Simulation summary

According to PBE+D3(BJ), Al3B5N8 (P3m1) (at 3 GPa) has a computed energy band gap of 0.00 eV. According to SevenNet-0 (machine-learned potential), EuPbSeTe (R3m, no. 160) (under biaxial strain of -1.5% in the (0001) plane) has an E_strained − E_unstrained of 2.318 meV/atom and a mean in-plane normal stress in the tension-positive convention of -0.769 GPa.